compound & theory & result \\
\hline
Al(110) on a BaBiO$_3$(10$\bar{1}$) substrate & r2SCAN+rVV10 & minimum distance across the interface d$_{min}$ 1.73 Å; interface dipole potential step ΔV -0.06 eV \\
GdSi$_2$ on top of SiGe(110) & DFT (r2SCAN) & specific interfacial energy 0.65 J m-2 \\